Calculated properties

The (100) surface of Ni6SnSe2 (I4mm) (7.3 Å film) was studied in SOGGA, where its D(E) averaged from about 0.2 eV below to about 0.2 eV above E_F equals 0.819 states/eV per atom.
Within DFT (LDA), monoclinic Ga3Al2N2P3 (No. 8) (remark: doubtful: it includes the strain energy of another functional's geometry) is found to have an E_f of -0.6 eV per atom.
the tetragonal BaCaSb(1 0 0) surface (No. 129) (9.9 Å thick layer) was studied in DFT-PBEsol, where its vacuum work function equals 2.7 eV.
F_O (site 2 of 4) in monoclinic CaMnGe2O7 (No. 5) (substitution level 1/21) was studied in PBEsol+DMFT, where its largest persistent d-electron local moment in the paramagnet equals 3.920 Bohr magnetons and its instantaneous d-shell moment (maximum over sites) equals 4.003 Bohr magnetons.
Within DFT-PBEsol, a (010) slab of ZrTaC2 (about 9 Å thick, with tungsten in place of the outermost tantalum) is found to have a D(E) averaged from about 0.2 eV below to about 0.2 eV above E_F of 0.297 states/eV per atom.
Within HISS, Mo2SSe2Te (P-6m2) is found to have a theoretical widest gap in the density of states around E_F of 0.522 eV and a theoretical HOMO-LUMO energy gap ΔE_HL of 0.522 eV.
Within optB88-vdW, tetragonal Mg2TiSn (No. 123) is found to have a D(E) averaged from about 0.4 eV below to about 0.4 eV above E_F of 0.666 states/eV per atom.
Within DD-r²SCANH, Rb2TiBr4Cl2 (I4/mmm) is found to have a theoretical band-gap energy of 3.9 eV.
Within DFT-HSE06, trigonal Ba3Nb2CrO9 (No. 164) is found to have a net magnetic moment μ of 0.1 μB per atom.
Within DFT-r2SCAN, orthorhombic ScNiSi3 (No. 65) is found to have a D(E) averaged from about 0.2 eV below to about 0.2 eV above E_F of 0.247 states/eV per atom.
Within MACE-MPA-0 (machine-learned potential), neutral H_i in tetragonal VFe2Ni (No. 123) (32-atom simulation cell, with respect to the elemental phases) is found to have a ΔE_f of 0.0 eV.
monoclinic FeCuTi4Si4 (No. 8) was studied in SG4, where its D(E) averaged from about 0.4 eV below to about 0.4 eV above E_F equals 0.682 states/eV per atom.
NbVO5 (Pnma) was studied in PBEsol0, where its theoretical widest gap in the density of states around E_F equals 4.102 eV and its theoretical HOMO-LUMO energy gap ΔE_HL equals 4.102 eV.
Within DFT-HSE06, the orthorhombic Ag2SiS3(1 0 0) surface (No. 36) (17.1 Å thick layer) is found to have a surface energy σ of 0.1 J m⁻².
A (10-10) slab of Zr6CuAs2 (around 13 Å in thickness, indices relative to the ordered structure's axes, outermost Zr exchanged for Hf) was studied in DFT-HSE06, where its theoretical band-gap energy equals 0.0 eV.
Zr substituting for Sc in Ca2ScPd3As4 (P-4m2) (1 in 4) was studied in DFT-r2SCAN, where its unit cell dimension a equals 4.279 Å, its c lattice constant equals 10.92 Å, its average of the 8 shortest interatomic distances from the doping site equals 2.844 Å and its ΔV/V (per-atom volumes) equals 0.253 %.
The (10-11) surface of Li2TeF6 (P-31m) (9.6 Å film) was studied in DFT-HSE06 (remark: doubtful: it includes the strain energy of another functional's geometry), where its surface energy σ equals 0.1 J m⁻².
Within DFT-r2SCAN, a neutral W vacancy in YWO4 (C2/c) (24-atom cell) is found to have an average outward breathing displacement of the defect's nearest neighbours of 0.286 Å and a largest displacement of a host atom of 0.384 Å.
Neutral V_Al (site 2 of 3) in tetragonal Y2MnPt3Al4 (No. 115) (30-atom simulation cell, with respect to the elemental phases) was studied in DFT-PBEsol (remark: doubtful: it relaxed to a cell whose proportions differ from the given one's by over 8%), where its ΔE_f equals 2.3 eV.
Cs_Ba in rocksalt BaPo (substitution level 1/16) was studied in mBEEF (remark: doubtful: it includes the strain energy of another functional's geometry), where its substitution energy equals 2.9 eV.
Neutral He_i in tetragonal MgLa2Pd2 (No. 127) (30-atom simulation cell, with respect to the elemental phases) was studied in DFT-r2SCAN, where its ΔE_f equals 1.3 eV.
Within DFT-r2SCAN, O_P (site 3 of 6) in orthorhombic Ga3AlP3As (No. 25) (substitution level 1/12) is found to have a substitution energy of -0.3 eV.
Within DFT-r2SCAN, orthorhombic TaMo5W3 (No. 44) is found to have a theoretical band-gap energy of 0.0 eV.
the tetragonal Fe2Ir3Zn(1 1 0) surface (No. 123) (3.8 Å thick layer) was studied in DFT-HSE06, where its theoretical band-gap energy equals 0.0 eV.
Within optB88-vdW, hexagonal NbMoCuAl3 (No. 186) (remark: doubtful: it includes the strain energy of another functional's geometry) is found to have an alloy formation enthalpy from the P63/mmc parent compounds Nb2CuAl3 and Mo2CuAl3 of -16.06 meV/atom.
Neutral V_O in tetragonal LaYCu2O2Te2 (No. 99) (supercell of 32 atoms) was studied in DFT-HSE06, where its theoretical widest gap in the density of states around E_F equals 1.062 eV and its theoretical HOMO-LUMO energy gap ΔE_HL equals 1.062 eV.
Se_I (site 1 of 2) in rhombohedral NaTl2BiI6 (No. 146) (substitution level 1/18) was studied in EV93, where its cell spin magnetic moment equals 1.002 Bohr magnetons and its highest spin magnetic moment among all atomic sites equals 0.285 Bohr magnetons.
tetragonal Nb7ReRh8 (No. 139) (middle dopant–dopant configuration) was studied in MS0 (remark: doubtful: it includes the strain energy of another functional's geometry), where its binding energy E_b of the defect pair (negative for attraction) equals 0.204 eV.
Within DFT-HSE06, Ga substituting for B (next to 3 P and 1 Sb) in B3P2Sb (Imm2) (1 in 27) is found to have a substitution energy of 1.2 eV.
Within DFT-r2SCAN, neutral V_Si (site 1 of 2) in tetragonal La8Si5As (No. 82) (supercell of 28 atoms) is found to have a D(E) averaged from about 0.4 eV below to about 0.4 eV above E_F of 0.783 states/eV per atom.
tetragonal Nb2VC2 (No. 127) was studied in DFT-HSE06, where its bulk modulus B_0 equals 302 GPa.
hexagonal Sr7Au3 (No. 186) was studied in r²SCAN+SOC, where its D(E) averaged from about 0.4 eV below to about 0.4 eV above E_F equals 0.784 states/eV per atom.